According to r²SCAN+rVV10, a freestanding HfO2 membrane with (001) faces and 2 cation layers, derived from the polar oIII polymorph (Pca2_1) (polar axis [001], no adsorbates, faces labeled by the initial (as-cut) polarization direction) (remark: not checked against measurements; the film left that phase as it relaxed, and what it became depends on the search) has a mean bond length in cation layer 1 (counted from the polarization's positive face) of 2.023 Å and a mean bond length in cation layer 2 (counted from the polarization's positive face) of 2.023 Å.